single Mo-for-Sc substitution in the terminating Sc plane of ScSi(010), axes c < a < b by rev-vdW-DF2 => height h of Mo above the top atoms of the bare surface -0.40 angstrom, Mo displacement from the ideal lattice site 0.40 angstrom, distance from the molybdenum atom to its nearest silicon neighbor 2.63 angstrom, distance from the molybdenum atom to its nearest scandium neighbor 2.88 angstrom, AIM atomic charge q_Mo 0.05 e, max. host atom displacement 0.08 angstrom